{"formula": "KPbIrH6", "sg": "F-43m, cubic", "xc": "r2SCAN+rVV10", "heat of formation [eV atom⁻¹]": -0.21}
{"formula": "LiIrSe2", "sg": "R-3m", "case": "+1.5% biaxial strain in the (11-20) plane", "xc": "PET-OMAD-S (machine-learned potential)", "mean atomic volume [A^3/atom]": 18.3}
{"formula": "calcium pyrovanadate", "sg": "P-1, triclinic", "case": "uniaxial [010] strain of +3%, laterally clamped", "xc": "r2SCAN meta-GGA", "remark": "without LO-TO splitting", "highest optical phonon frequency at Γ [cm^-1]": 927}
{"formula": "NaLi2BiCl6", "sg": "R3", "case": "on the lattice of NaLi2BiBr6", "xc": "PET-OMat-S (machine-learned potential)", "softest optical mode frequency at q = 0 (negative if unstable) [cm^-1]": 47.11}